Calculated properties

WMoCSi in P3m1 by DFT (r2SCAN) → ΔEf -0.04 eV atom⁻¹
AlPSe4 in I-4 by AM05 (remark: doubtful: it includes the strain energy of another functional's geometry) → ΔEf -0.37 eV atom⁻¹
HfTaVC2 in R3m by DFT-PBEsol → ΔEf -0.62 eV atom⁻¹
full-Heusler HfNi2Sn in Fm-3m by DFT (r2SCAN) → ΔEf -0.50 eV atom⁻¹
LaAgPb2 in P4/nmm by DFT (LDA) → ΔEf -0.42 eV atom⁻¹
Cu4I3Br in P-43m by DFT-PBEsol → ΔEf -0.29 eV atom⁻¹
BeZnSe2 in P3m1 by PET-MAD-S 1.6 (machine-learned potential) → ΔEf -0.86 eV atom⁻¹
Pt2In3 in P-3m1 by DFT (r2SCAN) → ΔEf -0.60 eV atom⁻¹
zinc telluride (ZnTe) in R3m by PET-OMat-S (machine-learned potential) → ΔEf -0.48 eV atom⁻¹; vs experiment: ZnTe (zincblende (B3), F-43m): formation enthalpy -120 kJ/mol (298 K)
RbCaSb in P4/nmm by PET-MAD-S 1.6 (machine-learned potential) → ΔEf -1.00 eV atom⁻¹
YLu3Pt4Sb4 in P-43m by DFT-PBEsol → ΔEf -1.19 eV atom⁻¹
VNbCN in R3m by PW91 (remark: doubtful: it includes the strain energy of another functional's geometry) → ΔEf -0.90 eV atom⁻¹